Calculated properties

| formula | symmetry | method | result |
|---|---|---|---|
| CaV₂O₅ (calcium vanadium oxide) | Cmcm | r2SCAN+U | effective electron mass in the a direction 3.1 m0 |
| Gd₆C₃Cl₅ | C2/m | r²SCAN | Drude plasma energy ħΩ_p 1.51 eV; rms electron group velocity at EF 4.31 ×10⁵ m/s; bulk resistivity × electron mean free path 98.7 ×10⁻¹⁶ Ω m²; minimum plasma frequency 0.20 eV; maximum plasma frequency 2.57 eV; ρ0λ along the best axis 35.0 ×10⁻¹⁶ Ω m² |
| SrSnGeBr6 | P42nm | r2SCAN+rVV10 | avg. Bader vol. (Sr) 19.7 Å^3; avg. Bader vol. (Sn) 23.5 Å^3; avg. Bader vol. (Ge) 17.7 Å^3; avg. Bader vol. (Br) 41.4 Å^3 |
| Mn₃FeTe₆ (manganese iron telluride) | R3 | r²SCAN | electron occupation of the 3d subshell per manganese atom 5.5; Mn 3d-band center vs. EF (occupied states) -3.45 eV; electron occupation of the 3d subshell per iron atom 6.4; Fe 3d-band center vs. EF (occupied states) -3.81 eV; electron occupation of the 5s subshell per tellurium atom 1.9; Te 5s-band center vs. EF (occupied states) -11.28 eV |
| LaYAg | I4mm | r²SCAN | N(EF) 0.83 per eV per atom |
| CuPd₂Cl₆ (copper palladium chloride) | C2/c | r2SCAN+U+rVV10 | energy above the ground-state hull 60 meV atom⁻¹; calculated density 4.03 g cm⁻³ |
| CuSc6Se3S2 | C2/m | r²SCAN | nearest-neighbour Cu–Sc distance 2.56 Å; nearest-neighbour Sc–S distance 2.63 Å; nearest-neighbour Sc–Se distance 2.73 Å |
| La₆PdSb₂ (lanthanum palladium antimonide) | P6̄2m | r2SCAN+rVV10 | net spin moment μS from a spin-orbit calculation 0.72 μB per formula unit |
| Ga₂V₃O₈ (gallium vanadium oxide) | C2/c | r2SCAN+U | avg. Bader vol. (Ga) 8.7 Å^3; avg. Bader vol. (V) 7.5 Å^3; avg. Bader vol. (O) 12.5 Å^3 |
| VTcSe₄ (vanadium technetium selenide) | Cm | r2SCAN+rVV10 | atomic volume 20.3 Å³ per atom |
| CuN₄H₁₂I₄ | C2/m | r2SCAN+rVV10 | electron band mass 2.80 m0 |
| CuCdBr₄ (copper cadmium bromide) | P2₁/c | r2SCAN+U+rVV10 | main component Vzz of the EFG tensor at Cu -12.0 ×10²¹ V/m²; Cu quadrupolar asymmetry parameter ηQ 0.07; Cu NQCC (absolute value) 64.1 MHz; maximum copper nuclear quadrupole resonance (NQR) frequency 32.1 MHz; main component Vzz of the EFG tensor at Cd -4.70 ×10²¹ V/m²; Cd quadrupolar asymmetry parameter ηQ 0.21 |